Relaxed structures from a DFT study of NH3 adsorbed on Mo(321) precovered with 3.0 (CH3)3CN per nm²

They can include metastable forms and reference structures, such as a clean host or a free molecule. Learned potentials proposed many of the starting structures, and made any amorphous part.

A slab (C20H48Mo99N6), relaxed in rev-vdW-DF2 with the first 45 atoms held:
173
Lattice="13.6343 0 0 -5.9991 12.2436 0 0 0 27.5" pbc="T T F"
Mo 0 0 6
Mo 2.363 1.36 6
Mo 4.727 2.721 6
Mo 7.09 4.081 6
Mo 9.453 5.442 6
Mo -1.818 6.802 6
Mo 0.545 8.162 6
Mo 2.909 9.523 6
Mo 5.272 10.883 6
Mo 9.271 0.291 6.841
Mo 11.635 1.652 6.841
Mo 0.364 3.012 6.841
Mo 2.727 4.373 6.841
Mo 5.09 5.733 6.841
Mo 7.453 7.093 6.841
Mo -3.818 8.454 6.841
Mo -1.454 9.814 6.841
Mo 0.909 11.175 6.841
Mo 4.908 0.583 7.683
Mo 7.272 1.943 7.683
Mo 9.635 3.304 7.683
Mo -1.636 4.664 7.683
Mo 0.727 6.025 7.683
Mo 3.09 7.385 7.683
Mo 5.454 8.745 7.683
Mo 7.817 10.106 7.683
Mo -3.454 11.466 7.683
Mo 0.545 0.875 8.525
Mo 2.909 2.235 8.525
Mo 5.272 3.595 8.525
Mo 7.635 4.956 8.525
Mo 9.998 6.316 8.525
Mo -1.272 7.677 8.525
Mo 1.091 9.037 8.525
Mo 3.454 10.397 8.525
Mo 5.817 11.758 8.525
Mo 9.817 1.166 9.366
Mo 12.18 2.526 9.366
Mo 0.909 3.887 9.366
Mo 3.272 5.247 9.366
Mo 5.636 6.608 9.366
Mo 7.999 7.968 9.366
Mo -3.272 9.328 9.366
Mo -0.909 10.689 9.366
Mo 1.454 12.049 9.366
Mo 3.085 0.117 10.217
Mo 5.448 1.467 10.21
Mo 7.818 2.837 10.214
Mo 10.178 4.192 10.202
Mo -1.082 5.551 10.222
Mo 1.281 6.921 10.22
Mo 3.658 8.279 10.225
Mo 6.017 9.636 10.221
Mo -5.272 10.985 10.238
Mo 5.841 4.501 11.03
Mo -3.048 7.211 11.038
Mo 12.396 0.412 11.095
Mo 1.114 1.77 11.069
Mo 3.471 3.121 11.076
Mo 8.194 5.856 11.066
Mo -0.712 8.561 11.068
Mo 1.672 9.948 11.066
Mo 4.032 11.298 11.066
Mo -0.368 11.573 11.848
Mo 7.975 0.717 11.897
Mo 10.384 2.073 11.896
Mo -0.895 3.419 11.887
Mo 1.463 4.769 11.903
Mo 3.841 6.126 11.878
Mo 6.192 7.511 11.925
Mo 8.584 8.853 11.902
Mo -2.705 10.216 11.913
Mo 6.025 2.349 12.741
Mo 10.738 5.096 12.746
Mo 1.839 7.806 12.742
Mo 3.679 1.015 12.783
Mo 8.359 3.742 12.751
Mo -0.519 6.43 12.792
Mo 4.213 9.111 12.795
Mo -4.622 11.863 12.786
Mo 6.577 10.549 12.885
Mo 4.062 3.991 13.443
Mo 12.91 1.208 13.53
Mo 8.795 6.703 13.461
Mo -0.118 9.445 13.463
Mo 2.171 10.796 13.457
Mo 4.424 12.167 13.518
Mo 1.581 2.584 13.584
Mo 6.317 5.342 13.567
Mo -2.52 8.058 13.576
Mo 10.843 2.914 14.218
Mo 2.024 5.512 14.204
Mo 6.824 8.236 14.248
Mo -2.066 11.021 14.238
Mo 6.159 0.168 14.348
Mo 8.511 1.56 14.315
Mo -0.524 4.184 14.255
Mo 4.254 6.939 14.345
Mo -4.567 9.616 14.3
N 6.143 11.798 14.588
N 1.25 3.907 15.306
N 6.107 6.578 15.33
N -2.752 9.319 15.323
N 7.34 0.894 15.791
H 2.541 8.488 15.76
H 7.995 4.601 15.905
H 8.657 6.253 15.997
H 5.848 9.459 16.037
H -0.501 7.936 16.087
H 4.383 10.475 16.083
C 6.221 11.604 16.059
H -5.299 12.196 16.099
N 3.282 7.919 16.199
H 8.03 10.419 16.172
H 11.991 1.512 16.394
H 2.592 1.76 16.363
H 3.632 3.196 16.361
H -0.277 9.688 16.372
H 10.495 0.576 16.529
H 5.624 4.165 16.46
C 8 5.523 16.508
H -2.743 6.85 16.499
C 5.41 10.379 16.473
C 7.67 11.423 16.514
C 1.531 3.627 16.739
C 6.586 6.098 16.658
H 3.922 8.558 16.681
C -0.791 8.78 16.738
C -2.314 8.977 16.705
C 11.57 0.564 16.762
H 0.199 1.944 16.928
C 2.766 2.73 16.857
H 2.844 7.321 16.906
H 2.658 5.442 17.009
C 5.661 4.998 17.182
C -2.986 7.685 17.177
H 9.557 7.811 17.194
H 5.21 0.22 17.26
C 7.289 0.856 17.257
H -0.585 3.511 17.268
H 4.64 5.381 17.317
H 7.264 8.071 17.308
H 1.242 10.921 17.318
H -2.318 11.085 17.275
H 5.434 1.98 17.38
C 0.342 2.925 17.391
H 0.902 5.625 17.35
H 2.879 11.613 17.422
H 9.175 1.931 17.539
H 7.73 2.965 17.524
C 1.776 4.96 17.459
H 8.455 5.3 17.489
C -2.712 10.125 17.646
H 5.4 10.269 17.571
H 7.749 11.415 17.613
C 5.83 1.011 17.709
C 6.615 7.256 17.666
H -3.806 10.208 17.712
C 1.837 11.744 17.742
H 5.606 7.662 17.832
H -0.441 8.573 17.764
H 11.7 0.513 17.856
C 8.124 1.997 17.856
H 3.021 2.547 17.915
H 6.016 4.611 18.151
H -2.65 7.423 18.194
H 0.52 2.778 18.47
H 1.976 4.806 18.531
H 7.002 6.908 18.637
H -2.316 9.957 18.66
H 5.742 0.944 18.807
H 1.797 11.682 18.842
H 8.092 1.965 18.957

A slab (C20H48Mo99N6), relaxed in rev-vdW-DF2 with the first 45 atoms held:
173
Lattice="13.6343 0 0 -5.9991 12.2436 0 0 0 27.5" pbc="T T F"
Mo 0 0 6
Mo 2.363 1.36 6
Mo 4.727 2.721 6
Mo 7.09 4.081 6
Mo 9.453 5.442 6
Mo -1.818 6.802 6
Mo 0.545 8.162 6
Mo 2.909 9.523 6
Mo 5.272 10.883 6
Mo 9.271 0.291 6.841
Mo 11.635 1.652 6.841
Mo 0.364 3.012 6.841
Mo 2.727 4.373 6.841
Mo 5.09 5.733 6.841
Mo 7.453 7.093 6.841
Mo -3.818 8.454 6.841
Mo -1.454 9.814 6.841
Mo 0.909 11.175 6.841
Mo 4.908 0.583 7.683
Mo 7.272 1.943 7.683
Mo 9.635 3.304 7.683
Mo -1.636 4.664 7.683
Mo 0.727 6.025 7.683
Mo 3.09 7.385 7.683
Mo 5.454 8.745 7.683
Mo 7.817 10.106 7.683
Mo -3.454 11.466 7.683
Mo 0.545 0.875 8.525
Mo 2.909 2.235 8.525
Mo 5.272 3.595 8.525
Mo 7.635 4.956 8.525
Mo 9.998 6.316 8.525
Mo -1.272 7.677 8.525
Mo 1.091 9.037 8.525
Mo 3.454 10.397 8.525
Mo 5.817 11.758 8.525
Mo 9.817 1.166 9.366
Mo 12.18 2.526 9.366
Mo 0.909 3.887 9.366
Mo 3.272 5.247 9.366
Mo 5.636 6.608 9.366
Mo 7.999 7.968 9.366
Mo -3.272 9.328 9.366
Mo -0.909 10.689 9.366
Mo 1.454 12.049 9.366
Mo 3.087 0.117 10.215
Mo 5.454 1.47 10.213
Mo 7.815 2.836 10.22
Mo 10.163 4.196 10.203
Mo -1.09 5.55 10.216
Mo 1.279 6.917 10.218
Mo 3.652 8.279 10.226
Mo 6.013 9.632 10.218
Mo -5.274 10.989 10.238
Mo 5.842 4.501 11.043
Mo -3.052 7.207 11.034
Mo 12.388 0.405 11.096
Mo 1.107 1.775 11.084
Mo 3.481 3.134 11.066
Mo 8.194 5.853 11.071
Mo -0.713 8.566 11.064
Mo 1.676 9.953 11.063
Mo 4.036 11.303 11.073
Mo -0.927 3.431 11.83
Mo -0.37 11.576 11.847
Mo 7.989 0.72 11.91
Mo 10.386 2.074 11.903
Mo 1.443 4.773 11.9
Mo 3.824 6.118 11.888
Mo 6.18 7.503 11.926
Mo 8.572 8.847 11.89
Mo -2.71 10.205 11.913
Mo 6.023 2.347 12.749
Mo 1.823 7.793 12.744
Mo 3.687 0.997 12.77
Mo 8.359 3.738 12.772
Mo 10.761 5.077 12.754
Mo -0.52 6.424 12.751
Mo 4.21 9.118 12.787
Mo -4.623 11.841 12.785
Mo 6.574 10.535 12.867
Mo 8.784 6.707 13.449
Mo 12.902 1.246 13.522
Mo 1.586 2.597 13.46
Mo 4.002 3.981 13.452
Mo -0.121 9.449 13.455
Mo 2.185 10.799 13.455
Mo 4.456 12.171 13.55
Mo 6.299 5.327 13.57
Mo -2.53 8.061 13.561
Mo 10.894 2.924 14.213
Mo -2.054 11.022 14.242
Mo 6.157 0.166 14.342
Mo 8.528 1.544 14.332
Mo -0.41 4.211 14.309
Mo 1.98 5.559 14.311
Mo 4.214 6.952 14.345
Mo 6.808 8.189 14.254
Mo -4.578 9.623 14.299
N 6.231 11.798 14.575
N 6.031 6.579 15.341
N -2.758 9.31 15.305
H 2.475 8.559 15.672
N 7.345 0.866 15.791
N 0.822 4.852 15.77
H -5.05 11.606 15.89
H 5.407 9.675 15.988
H 7.805 9.924 16.035
C 6.404 11.587 16.037
H 7.689 4.475 16.058
H -0.762 7.539 16.111
N 3.198 7.995 16.147
H -0.219 9.241 16.184
H 8.5 6.042 16.27
H 4.32 11.046 16.319
C 7.784 11.005 16.364
H 11.313 1.157 16.544
H -0.553 1.363 16.462
H 5.225 4.253 16.468
C 5.32 10.632 16.538
H -3.114 6.938 16.608
H 3.821 8.643 16.64
C 7.724 5.38 16.688
C 6.364 6.089 16.705
C -0.867 8.484 16.669
C -2.326 8.961 16.683
C 12.28 0.68 16.78
H 1.245 2.407 16.787
H 2.729 7.409 16.846
H -1.148 3.497 16.986
H 2.67 3.414 17.108
C 0.783 4.502 17.195
C 5.29 5.1 17.17
H 4.304 5.586 17.19
C -3.203 7.835 17.241
H -1.835 11.03 17.16
H 5.105 0.814 17.256
C 7.288 0.802 17.255
H 7.148 8.025 17.335
H 9.374 8.139 17.257
H 0.591 10.982 17.286
H 2.363 11.151 17.334
H 5.845 2.418 17.43
C 1.627 3.231 17.409
H 8.39 2.663 17.521
H -1.262 5.191 17.522
H 7.962 10.976 17.451
H 9.404 1.198 17.581
C -0.676 4.265 17.624
C -2.445 10.208 17.573
H 5.419 10.45 17.621
H -3.487 10.553 17.628
C 5.936 1.365 17.724
H 8.028 5.089 17.707
C 6.422 7.273 17.682
H -0.5 8.336 17.699
C 1.417 11.578 17.7
H 0.855 6.583 17.845
H 5.44 7.759 17.778
H 12.348 0.537 17.871
C 8.431 1.622 17.87
H 2.444 5.736 17.869
C 1.365 5.633 18.057
H 5.513 4.717 18.179
H -2.899 7.574 18.268
H 1.609 2.918 18.466
H -2.092 10 18.596
H -0.735 3.923 18.67
H 6.731 6.933 18.683
H 5.837 1.29 18.819
H 1.395 11.499 18.799
H 8.366 1.618 18.97
H 1.241 5.406 19.128

A slab (C20H48Mo99N6), relaxed in rev-vdW-DF2 with the first 45 atoms held:
173
Lattice="13.6343 0 0 -5.9991 12.2436 0 0 0 27.5" pbc="T T F"
Mo 0 0 6
Mo 2.363 1.36 6
Mo 4.727 2.721 6
Mo 7.09 4.081 6
Mo 9.453 5.442 6
Mo -1.818 6.802 6
Mo 0.545 8.162 6
Mo 2.909 9.523 6
Mo 5.272 10.883 6
Mo 9.271 0.291 6.841
Mo 11.635 1.652 6.841
Mo 0.364 3.012 6.841
Mo 2.727 4.373 6.841
Mo 5.09 5.733 6.841
Mo 7.453 7.093 6.841
Mo -3.818 8.454 6.841
Mo -1.454 9.814 6.841
Mo 0.909 11.175 6.841
Mo 4.908 0.583 7.683
Mo 7.272 1.943 7.683
Mo 9.635 3.304 7.683
Mo -1.636 4.664 7.683
Mo 0.727 6.025 7.683
Mo 3.09 7.385 7.683
Mo 5.454 8.745 7.683
Mo 7.817 10.106 7.683
Mo -3.454 11.466 7.683
Mo 0.545 0.875 8.525
Mo 2.909 2.235 8.525
Mo 5.272 3.595 8.525
Mo 7.635 4.956 8.525
Mo 9.998 6.316 8.525
Mo -1.272 7.677 8.525
Mo 1.091 9.037 8.525
Mo 3.454 10.397 8.525
Mo 5.817 11.758 8.525
Mo 9.817 1.166 9.366
Mo 12.18 2.526 9.366
Mo 0.909 3.887 9.366
Mo 3.272 5.247 9.366
Mo 5.636 6.608 9.366
Mo 7.999 7.968 9.366
Mo -3.272 9.328 9.366
Mo -0.909 10.689 9.366
Mo 1.454 12.049 9.366
Mo 3.085 0.118 10.217
Mo 5.448 1.467 10.21
Mo 7.818 2.837 10.214
Mo 10.177 4.192 10.202
Mo -1.082 5.551 10.222
Mo 1.281 6.921 10.22
Mo 3.658 8.279 10.225
Mo 6.018 9.637 10.221
Mo -5.272 10.985 10.238
Mo 5.841 4.501 11.03
Mo -3.047 7.212 11.039
Mo 12.396 0.413 11.094
Mo 1.115 1.77 11.068
Mo 3.471 3.121 11.077
Mo 8.194 5.857 11.066
Mo -0.711 8.562 11.069
Mo 1.672 9.948 11.066
Mo 4.032 11.299 11.066
Mo -0.368 11.573 11.848
Mo 7.975 0.718 11.897
Mo 10.383 2.074 11.896
Mo -0.895 3.42 11.886
Mo 1.464 4.77 11.904
Mo 3.842 6.127 11.878
Mo 6.193 7.512 11.925
Mo 8.584 8.854 11.902
Mo -2.704 10.217 11.913
Mo 6.025 2.35 12.742
Mo 10.738 5.097 12.746
Mo 1.84 7.806 12.743
Mo 3.679 1.016 12.783
Mo 8.359 3.743 12.751
Mo -0.519 6.431 12.792
Mo 4.214 9.112 12.796
Mo -4.621 11.865 12.786
Mo 6.578 10.551 12.886
Mo 4.063 3.992 13.444
Mo 12.912 1.213 13.527
Mo 8.795 6.704 13.461
Mo -0.118 9.445 13.463
Mo 2.172 10.795 13.458
Mo 4.425 12.169 13.518
Mo 1.583 2.586 13.586
Mo 6.318 5.343 13.568
Mo -2.52 8.058 13.576
Mo 10.842 2.915 14.218
Mo 2.025 5.516 14.204
Mo 6.825 8.238 14.248
Mo -2.066 11.022 14.238
Mo 6.159 0.167 14.347
Mo 8.511 1.56 14.315
Mo -0.524 4.186 14.255
Mo 4.257 6.942 14.345
Mo -4.566 9.616 14.301
N 6.146 11.807 14.587
N 1.249 3.906 15.304
N 6.112 6.58 15.33
N -2.753 9.322 15.325
N 7.342 0.888 15.791
H 2.513 8.451 15.778
H 7.983 4.591 15.908
H 8.665 6.235 15.988
H 5.85 9.484 16.044
H -0.467 8.002 16.077
H 4.388 10.506 16.1
C 6.228 11.626 16.059
H -5.293 12.219 16.092
N 3.298 7.931 16.2
H 8.038 10.443 16.169
H 12.014 1.536 16.38
H 2.592 1.771 16.384
H 3.635 3.205 16.358
H -0.296 9.753 16.401
H 10.509 0.612 16.522
H 5.611 4.183 16.488
C 8.001 5.515 16.506
H -2.686 6.841 16.471
C 5.417 10.405 16.483
C 7.679 11.447 16.51
H 3.928 8.618 16.626
C 1.537 3.647 16.739
C 6.595 6.107 16.659
C -0.785 8.824 16.744
C -2.313 8.977 16.705
C 11.585 0.594 16.755
C 2.771 2.748 16.864
H 2.924 7.341 16.949
H 0.207 1.965 16.979
H 2.663 5.466 16.958
C 5.662 5.021 17.201
C -2.95 7.661 17.16
H 9.591 7.758 17.179
H 5.228 0.155 17.264
C 7.291 0.845 17.257
H -0.578 3.541 17.277
H 4.646 5.416 17.341
H 0.915 5.653 17.33
H 7.297 8.08 17.283
H 1.306 10.91 17.302
H -2.387 11.078 17.297
H 5.407 1.922 17.372
C 0.351 2.96 17.413
C 1.791 4.991 17.434
H 2.92 11.648 17.436
H 9.15 1.965 17.534
H 7.68 2.964 17.531
H 8.458 5.293 17.486
H 5.414 10.297 17.581
H 7.761 11.441 17.609
C 5.828 0.966 17.707
C 6.641 7.276 17.654
H -3.844 10.148 17.724
C -2.747 10.101 17.658
C 1.87 11.746 17.74
H 11.716 0.549 17.849
H 5.637 7.696 17.819
H -0.435 8.603 17.767
C 8.1 2.004 17.857
H 3.031 2.579 17.923
H 6.02 4.641 18.171
H -2.606 7.394 18.173
H 0.532 2.844 18.494
H 2.012 4.856 18.505
H 7.029 6.935 18.627
H -2.346 9.936 18.67
H 5.742 0.903 18.805
H 1.815 11.675 18.839
H 8.074 1.966 18.958

A slab (C20H48Mo99N6), relaxed in rev-vdW-DF2 with the first 45 atoms held:
173
Lattice="13.6343 0 0 -5.9991 12.2436 0 0 0 27.5" pbc="T T F"
Mo 0 0 6
Mo 2.363 1.36 6
Mo 4.727 2.721 6
Mo 7.09 4.081 6
Mo 9.453 5.442 6
Mo -1.818 6.802 6
Mo 0.545 8.162 6
Mo 2.909 9.523 6
Mo 5.272 10.883 6
Mo 9.271 0.291 6.841
Mo 11.635 1.652 6.841
Mo 0.364 3.012 6.841
Mo 2.727 4.373 6.841
Mo 5.09 5.733 6.841
Mo 7.453 7.093 6.841
Mo -3.818 8.454 6.841
Mo -1.454 9.814 6.841
Mo 0.909 11.175 6.841
Mo 4.908 0.583 7.683
Mo 7.272 1.943 7.683
Mo 9.635 3.304 7.683
Mo -1.636 4.664 7.683
Mo 0.727 6.025 7.683
Mo 3.09 7.385 7.683
Mo 5.454 8.745 7.683
Mo 7.817 10.106 7.683
Mo -3.454 11.466 7.683
Mo 0.545 0.875 8.525
Mo 2.909 2.235 8.525
Mo 5.272 3.595 8.525
Mo 7.635 4.956 8.525
Mo 9.998 6.316 8.525
Mo -1.272 7.677 8.525
Mo 1.091 9.037 8.525
Mo 3.454 10.397 8.525
Mo 5.817 11.758 8.525
Mo 9.817 1.166 9.366
Mo 12.18 2.526 9.366
Mo 0.909 3.887 9.366
Mo 3.272 5.247 9.366
Mo 5.636 6.608 9.366
Mo 7.999 7.968 9.366
Mo -3.272 9.328 9.366
Mo -0.909 10.689 9.366
Mo 1.454 12.049 9.366
Mo 3.087 0.108 10.235
Mo 5.473 1.475 10.225
Mo 7.825 2.834 10.211
Mo 10.168 4.189 10.218
Mo -1.104 5.561 10.198
Mo 1.27 6.906 10.211
Mo 3.649 8.277 10.212
Mo 6.006 9.635 10.212
Mo -5.26 10.987 10.219
Mo 1.677 9.937 11.029
Mo 12.411 0.41 11.073
Mo 1.11 1.762 11.082
Mo 3.479 3.143 11.075
Mo 5.846 4.493 11.068
Mo 8.198 5.864 11.095
Mo -3.068 7.215 11.069
Mo -0.702 8.567 11.063
Mo 4.03 11.3 11.067
Mo 1.448 4.79 11.82
Mo 8.023 0.711 11.914
Mo 10.383 2.091 11.881
Mo -0.869 3.439 11.891
Mo 3.797 6.154 11.893
Mo 6.204 7.51 11.895
Mo 8.556 8.873 11.887
Mo -2.723 10.212 11.921
Mo -0.336 11.557 11.887
Mo 3.711 1.012 12.735
Mo 10.794 5.086 12.732
Mo 1.862 7.793 12.737
Mo 6.036 2.316 12.785
Mo -0.501 6.439 12.774
Mo 4.192 9.164 12.766
Mo 6.583 10.499 12.785
Mo 8.376 3.739 12.871
Mo -4.668 11.893 12.928
Mo 3.961 3.969 13.448
Mo -0.112 9.406 13.427
Mo 12.821 1.301 13.534
Mo 1.635 2.615 13.524
Mo 6.248 5.369 13.514
Mo 4.61 12.127 13.467
Mo 8.695 6.663 13.561
Mo -2.56 8.009 13.569
Mo 2.191 10.775 13.551
Mo 8.653 1.413 14.247
Mo 10.913 2.906 14.207
Mo -0.292 4.32 14.22
Mo -2.107 10.933 14.244
Mo 6.098 0.075 14.265
Mo 1.964 5.575 14.332
Mo 4.302 6.937 14.31
Mo 6.723 8.41 14.322
Mo -4.63 9.533 14.3
N 0.92 0.971 14.619
N 7.965 4.966 14.592
N 1.87 12.035 15.331
N -2.844 9.313 15.354
N 3.126 6.278 15.804
H 6.349 3.346 15.982
H 3.106 0.093 16.056
C 1.059 0.859 16.099
H 2.996 1.853 16.131
H 7.939 2.537 16.107
C 8.056 4.715 16.056
H 10.12 5.46 16.111
H -1.747 6.935 16.101
H 2.54 9.505 16.135
H 9.961 3.67 16.162
H -0.504 8.187 16.233
H -5.042 10.922 16.17
H 7.009 11.77 16.235
H 4.906 9.207 16.298
H 4.286 11.424 16.334
C 7.348 3.418 16.44
N 5.922 9.063 16.353
C 2.531 0.928 16.504
H 0.708 2.987 16.452
C 9.517 4.634 16.512
H 6.264 5.822 16.523
H 7.73 6.826 16.493
H 6.345 9.976 16.549
H -0.764 1.978 16.56
H 0.859 9.838 16.578
C -5.58 11.801 16.586
C -1.425 7.804 16.701
C -2.513 8.881 16.742
C 2.151 11.582 16.718
C 0.313 2.013 16.797
C 7.331 5.847 16.8
C 1.901 10.074 16.835
H 9.535 7.418 16.87
H 2.807 3.872 17
H -1.201 10.593 17.041
H 9.811 0.721 17.072
H 0.898 5.548 17.11
H 6.111 8.446 17.149
C 3.613 11.881 17.082
H 4.493 4.404 17.165
C 3.025 6.018 17.247
C -3.751 8.294 17.426
H 0.171 12.222 17.381
H 7.262 3.338 17.536
C 3.468 4.572 17.528
H 1.248 7.241 17.531
H 9.064 9.032 17.464
H 2.649 0.873 17.599
H 9.597 4.615 17.611
C -2.015 10.073 17.569
C 7.221 0.074 17.698
C 1.566 6.203 17.696
H -1.185 7.455 17.719
H -2.825 10.793 17.749
H -5.543 11.725 17.686
H 7.466 1.141 17.752
H 4.969 6.812 17.828
H 3.642 8.023 17.836
H 0.442 1.952 17.89
H 7.43 5.735 17.892
H 2.096 9.728 17.864
C 3.907 6.98 18.056
H 3.862 11.485 18.081
H -3.516 7.986 18.458
H -1.634 9.732 18.546
H 3.433 4.351 18.608
H 1.314 11.892 18.711
H 1.446 5.959 18.765
H 3.767 6.813 19.136

A slab (C20H45Mo99N5), relaxed in rev-vdW-DF2 with the first 45 atoms held:
169
Lattice="13.6343 0 0 -5.9991 12.2436 0 0 0 27.5" pbc="T T F"
Mo 0 0 6
Mo 2.363 1.36 6
Mo 4.727 2.721 6
Mo 7.09 4.081 6
Mo 9.453 5.442 6
Mo -1.818 6.802 6
Mo 0.545 8.162 6
Mo 2.909 9.523 6
Mo 5.272 10.883 6
Mo 9.271 0.291 6.841
Mo 11.635 1.652 6.841
Mo 0.364 3.012 6.841
Mo 2.727 4.373 6.841
Mo 5.09 5.733 6.841
Mo 7.453 7.093 6.841
Mo -3.818 8.454 6.841
Mo -1.454 9.814 6.841
Mo 0.909 11.175 6.841
Mo 4.908 0.583 7.683
Mo 7.272 1.943 7.683
Mo 9.635 3.304 7.683
Mo -1.636 4.664 7.683
Mo 0.727 6.025 7.683
Mo 3.09 7.385 7.683
Mo 5.454 8.745 7.683
Mo 7.817 10.106 7.683
Mo -3.454 11.466 7.683
Mo 0.545 0.875 8.525
Mo 2.909 2.235 8.525
Mo 5.272 3.595 8.525
Mo 7.635 4.956 8.525
Mo 9.998 6.316 8.525
Mo -1.272 7.677 8.525
Mo 1.091 9.037 8.525
Mo 3.454 10.397 8.525
Mo 5.817 11.758 8.525
Mo 9.817 1.166 9.366
Mo 12.18 2.526 9.366
Mo 0.909 3.887 9.366
Mo 3.272 5.247 9.366
Mo 5.636 6.608 9.366
Mo 7.999 7.968 9.366
Mo -3.272 9.328 9.366
Mo -0.909 10.689 9.366
Mo 1.454 12.049 9.366
Mo 3.087 0.117 10.214
Mo 5.456 1.47 10.213
Mo 7.819 2.834 10.218
Mo 10.164 4.197 10.203
Mo -1.091 5.55 10.216
Mo 1.28 6.916 10.218
Mo 3.65 8.284 10.231
Mo 6.011 9.634 10.216
Mo -5.274 10.989 10.236
Mo 5.849 4.498 11.041
Mo -3.052 7.209 11.037
Mo 12.387 0.407 11.096
Mo 1.105 1.776 11.086
Mo 3.482 3.133 11.066
Mo 8.2 5.853 11.068
Mo -0.711 8.565 11.067
Mo 1.675 9.951 11.067
Mo 4.033 11.303 11.075
Mo -0.927 3.433 11.831
Mo -0.368 11.575 11.848
Mo 7.989 0.716 11.913
Mo 10.388 2.075 11.907
Mo 1.442 4.774 11.909
Mo 3.82 6.117 11.902
Mo 6.186 7.513 11.912
Mo 8.571 8.848 11.891
Mo -2.711 10.206 11.915
Mo 6.026 2.343 12.749
Mo 3.684 0.994 12.769
Mo 8.363 3.734 12.774
Mo 10.766 5.08 12.758
Mo -0.516 6.429 12.755
Mo 1.826 7.805 12.765
Mo 4.21 9.125 12.787
Mo -4.629 11.842 12.786
Mo 6.569 10.54 12.858
Mo 3.991 3.957 13.444
Mo 12.895 1.246 13.529
Mo 1.585 2.599 13.467
Mo 6.333 5.314 13.536
Mo 8.782 6.704 13.451
Mo -0.129 9.453 13.458
Mo 2.186 10.794 13.461
Mo 4.455 12.175 13.549
Mo -2.536 8.068 13.565
Mo 10.903 2.929 14.221
Mo 6.788 8.184 14.243
Mo -2.061 11.032 14.241
Mo 6.157 0.174 14.344
Mo 8.529 1.547 14.335
Mo -0.405 4.206 14.316
Mo 1.978 5.587 14.327
Mo 4.225 6.894 14.273
Mo -4.595 9.63 14.295
N 6.226 11.791 14.571
N 6.012 6.562 15.305
N -2.785 9.328 15.299
N 7.343 0.869 15.791
N 0.809 4.872 15.767
H -5.075 11.513 15.903
H 5.243 9.708 16.004
H 7.725 9.853 16.005
C 6.382 11.569 16.036
H 7.722 4.545 16.132
H -0.816 7.555 16.138
H -0.24 9.246 16.171
H 4.272 11.152 16.329
H 5.258 4.195 16.395
H 8.439 6.151 16.389
C 7.736 10.927 16.359
H 11.388 1.195 16.547
H -0.468 1.316 16.455
C 5.246 10.676 16.537
C 6.283 6.089 16.689
H -3.174 7.002 16.669
C -0.904 8.514 16.673
C -2.353 9.012 16.685
C 12.332 0.671 16.776
C 7.674 5.45 16.76
H 1.291 2.518 16.953
H 4.221 5.493 17.026
H 2.717 3.56 17.142
C 5.228 5.054 17.086
H -1.827 11.087 17.097
H -1.068 3.527 17.188
C 0.817 4.633 17.215
C 7.309 0.803 17.257
H 5.127 0.867 17.292
C -3.247 7.918 17.277
H 9.334 8.238 17.291
H 0.561 11.002 17.306
H 2.334 11.117 17.309
H 6.954 8.046 17.382
H 7.909 10.868 17.445
H 9.438 1.157 17.546
H 5.908 2.452 17.468
H 8.453 2.644 17.501
C 1.688 3.392 17.492
H -1.248 5.272 17.509
C -2.448 10.287 17.537
H 2.416 6.074 17.575
C 6.202 7.286 17.647
H 5.206 7.754 17.598
H 5.332 10.493 17.62
H -3.483 10.652 17.591
C 5.978 1.395 17.75
C -0.62 4.391 17.708
H -0.533 8.384 17.703
C 1.412 11.576 17.697
H 7.928 5.176 17.798
H 0.784 6.736 17.783
H 12.397 0.524 17.866
C 8.479 1.6 17.85
C 1.407 5.849 17.947
H 5.391 4.695 18.115
H -2.943 7.68 18.309
H 1.711 3.165 18.57
H -2.089 10.105 18.563
H 6.387 6.966 18.684
H 5.896 1.312 18.846
H -0.637 4.185 18.79
H 1.415 11.498 18.796
H 8.434 1.599 18.951
H 1.469 5.656 19.029
